r2SCAN+rVV10 gives MgGa2S3Se (space group P1) (using the CdGa2S3Se cell parameters) a calculated band gap of 3.0 eV.
CAM-B3LYP gives RbKSe (space group P4/nmm) a calculated band gap of 5.3 eV.
HSE06 predicts that SrSnWO6 (space group P312) has a calculated band gap of 4.1 eV.
optB86b-vdW predicts that Cs2RbRhF6 (space group R-3) (strained +0.75% in shear between [11-20] and [0001]) has a calculated band gap of 2.2 eV.